crystal; functional; remark; density [g/cm³]; Young's modulus [GPa]; mean coordination of the cations; mean bond length [Å]; formation energy [eV/atom]
non-crystalline (SnO2)0.509(In2O3)0.183(ZnO)0.178(SiO2)0.13; r²SCAN+rVV10; a learned potential made the glass; 6.079; 112; 5.38; 2.051; -1.88
non-crystalline Ga2O3–In2O3–ZnO (32.3 mol% Ga2O3, 25.2 mol% In2O3, 42.5 mol% ZnO); r²SCAN+rVV10; a learned potential made the glass; 5.805; 95.2; 4.77; 2.007; -1.81